Simulation summary

a Ge dangling bond (backed by three O) near the interface of GeO2 on Ge(001) (3.7 Å into the amorphous GeO2 from interface 2, total charge 0, reaction: Ge• + H2O → Ge-OH + H) was studied in LC-ωPBE (remark: one path at one site in one model; the released atom ends up bonded, not free; the reactants have a lower arrangement; not checked against measurements), where its E_IS − E(DB⁰) − E(H₂O, gas) equals -0.11 eV.

A Si dangling bond (backed by two Si and one Ge, a model of the Pb1 centre) near the interface of SiO2 on Si0.5Ge0.5(001) strained to Si (1.0 Å into the Si0.5Ge0.5 from interface 1, total charge 0, reaction: Si• + H2O → Si-OH + H) was studied in RPBE (remark: one path at one site in one model; the released atom ends up bonded, not free; an end point may not be fully relaxed; not checked against measurements), where its E_IS − E(DB⁰) − E(H₂O, gas) equals 0.17 eV and its apparent activation energy relative to the separated neutral dangling bond and gas-phase H₂O equals 2.04 eV.